## La2Si2P5H (space group P21)
r²SCAN results
volume per atom: 20.6 Å3/atom